Calculated properties

Compound	Case	Theory	Remark	Result
ring cleavage of surface-bound cyclo[CCCH2CH2CHCCH2CH] to give the open-chain species CCH2CH2CHCCH2CHC* on Ir(211)	-	harmonic transition-state theory on optB88-vdW//rev-vdW-DF2	the same calculation in rev-vdW-DF2 missed its lab check on barriers	log10 of the forward rate constant in s⁻¹ (200 °C) 3.8; log10 of the forward rate constant in s⁻¹ (300 °C) 5.4; log10 of the forward rate constant in s⁻¹ (400 °C) 6.6; log10 of the backward rate constant in s⁻¹ (300 °C) 4.1
reaction cod* → cyclo[CH2CH2CHCHCH2CHCHCH]* + H* on Si-terminated PtSi(011) (axes b < a < c)	cod: 1,5-cyclooctadiene	harmonic transition-state theory on rev-vdW-DF2	this method missed its lab check on barriers	log10 of the forward rate constant in s⁻¹ (200 °C) 2.1; log10 of the forward rate constant in s⁻¹ (300 °C) 3.9; log10 of the forward rate constant in s⁻¹ (400 °C) 5.1; log10 of the reaction probability per collision from the gas (300 °C) 0.0
the reaction NH3* + Cl* → NH2* + HCl* on Si-terminated TiSi(210) (axes b < c < a)	-	harmonic transition-state theory on RPBE//rev-vdW-DF2	a lower minimum lies just before the saddle	log10 of the forward rate constant in s⁻¹ (200 °C, per site at unit coverages) -3.8; log10 of the forward rate constant in s⁻¹ (300 °C, per site at unit coverages) -0.8; log10 of the forward rate constant in s⁻¹ (400 °C, per site at unit coverages) 1.3
dissociation of adsorbed CHC into adsorbed C2 and H on Mo(321)	-	harmonic transition-state theory on optB88-vdW//rev-vdW-DF2	the same calculation in rev-vdW-DF2 missed its lab check on barriers	log10 of the forward rate constant in s⁻¹ (200 °C) 6.2; log10 of the forward rate constant in s⁻¹ (300 °C) 7.5; log10 of the forward rate constant in s⁻¹ (400 °C) 8.3; log10 of the backward rate constant in s⁻¹ (300 °C, per site at unit coverages) 4.3
CH2CHCHCH2O* + O* → CH2CHCCH2O* + OH* on Ru(10-11)	-	harmonic transition-state theory on rev-vdW-DF2	this method missed its lab check on barriers	log10 of the forward rate constant in s⁻¹ (200 °C, per site at unit coverages) 1.7; log10 of the forward rate constant in s⁻¹ (300 °C, per site at unit coverages) 3.8; log10 of the forward rate constant in s⁻¹ (400 °C, per site at unit coverages) 5.2; log10 of the backward rate constant in s⁻¹ (300 °C, per site at unit coverages) 4.6
HBr_ads → Br_ads + H_ads on Al3Ta(110), Al-terminated	-	harmonic transition-state theory on optB88-vdW//rev-vdW-DF2	the same calculation in rev-vdW-DF2 missed its lab check on barriers	log10 of the forward rate constant in s⁻¹ (200 °C) 12.1; log10 of the forward rate constant in s⁻¹ (300 °C) 12.2; log10 of the forward rate constant in s⁻¹ (400 °C) 12.2; log10 of the reaction probability per collision from the gas (300 °C) -0.1
reaction Ti(N(CH3)2)2(NH2)* → Ti(N(CH3)2)2(NH)* + H* on N/Ti-terminated TiN(100)	-	harmonic transition-state theory on r2SCAN+rVV10//rev-vdW-DF2	the same calculation in rev-vdW-DF2 missed its lab check on barriers	log10 of the forward rate constant in s⁻¹ (200 °C) 4.1; log10 of the forward rate constant in s⁻¹ (300 °C) 5.6; log10 of the forward rate constant in s⁻¹ (400 °C) 6.7; log10 of the backward rate constant in s⁻¹ (300 °C, per site at unit coverages) 5.2
CH3CHCH2* → CH3CHCH* + H* on the Si-terminated NiSi2(111) surface	-	harmonic transition-state theory on optB88-vdW//rev-vdW-DF2	the same calculation in rev-vdW-DF2 missed its lab check on barriers	log10 of the forward rate constant in s⁻¹ (200 °C) -0.5; log10 of the forward rate constant in s⁻¹ (300 °C) 1.9; log10 of the forward rate constant in s⁻¹ (400 °C) 3.6; log10 of the backward rate constant in s⁻¹ (300 °C, per site at unit coverages) 1.9; log10 of the reaction probability per collision from the gas (300 °C) -6.8
reaction Ta(NH)* → TaN* + H* on N-terminated ε-TaN(10-11)	-	harmonic transition-state theory on optB88-vdW//rev-vdW-DF2	the same calculation in rev-vdW-DF2 missed its lab check on barriers	log10 of the forward rate constant in s⁻¹ (200 °C) 3.8; log10 of the forward rate constant in s⁻¹ (300 °C) 5.4; log10 of the forward rate constant in s⁻¹ (400 °C) 6.5; log10 of the backward rate constant in s⁻¹ (300 °C, per site at unit coverages) -2.3
breakdown of COH already adsorbed on platinum (111) into OH* and adsorbed C	-	harmonic transition-state theory on optB88-vdW//rev-vdW-DF2	the same calculation in rev-vdW-DF2 missed its lab check on barriers	log10 of the forward rate constant in s⁻¹ (200 °C) -8.4; log10 of the forward rate constant in s⁻¹ (300 °C) -4.7; log10 of the forward rate constant in s⁻¹ (400 °C) -2.1; log10 of the backward rate constant in s⁻¹ (300 °C, per site at unit coverages) 7.0
elementary step BH2OCH(CH2N(CH3)2)(CH3)* → BHOCH(CH2N(CH3)2)(CH3)* + H* on the (111) surface of copper	-	harmonic transition-state theory on optB88-vdW//rev-vdW-DF2	the same calculation in rev-vdW-DF2 missed its lab check on barriers	log10 of the forward rate constant in s⁻¹ (200 °C) 10.0; log10 of the forward rate constant in s⁻¹ (300 °C) 10.5; log10 of the forward rate constant in s⁻¹ (400 °C) 10.9; log10 of the backward rate constant in s⁻¹ (300 °C, per site at unit coverages) 10.5; log10 of the reaction probability per collision from the gas (300 °C) -1.1
reaction CH2C* → CH2* + C* on Si-terminated hexagonal MoSi2(10-11)	-	harmonic transition-state theory on RPBE//rev-vdW-DF2	no saddle was found on the path	log10 of the forward rate constant in s⁻¹ (200 °C) -3.2; log10 of the forward rate constant in s⁻¹ (300 °C) -0.3; log10 of the forward rate constant in s⁻¹ (400 °C) 1.8; log10 of the backward rate constant in s⁻¹ (300 °C, per site at unit coverages) -0.5